Computed values

Within SevenNet-l3i5 (machine-learned potential), ordered Sr0.5Ca0.5FeO3 (space group P4/mmm) ((100)-plane biaxial strain: +1.5%) is found to have a volume of 11.8 Å³ per atom.